DFT results

Crystal  Space group  Functional  Electron-phonon coupling λ
rhombohedral NbZr$_3$C$_4$  R$\bar{3}$m  linear response in r2SCAN  0.61
orthorhombic ZnTi$_3$N  Cmcm  linear response in r2SCAN  0.39